Computed values

Task: estimate the DFT-PBEsol result for BaAlBO<sub>3</sub>F<sub>2</sub> (space group P-62c, #190) (-0.75% uniaxial strain along [0001]).
Answer: ΔE vs. the undeformed cell 0.460 meV atom⁻¹ and tension-positive uniaxial stress -0.654 GPa